Computed values

- gas-phase reaction Al(CH3)2Cp → Al(CH3) + cyclo[CH(CH3)CHCHCHCH]: optB88-vdW//PBE0-D3(BJ) (remark: the same calculation in ωB97M-V missed its lab check on main-group barriers) activation enthalpy at 298 K (one step) 283.5 kJ/mol